DFT results

Calculations on Be5Ni4Mo (space group No. 123) with DFT (r2SCAN) yield a formation energy of -0.36 eV per atom.

With hybrid DFT (HSE06), we obtain for Cd2Lu7Na7O16 (space group No. 16) a formation energy of -2.63 eV per atom.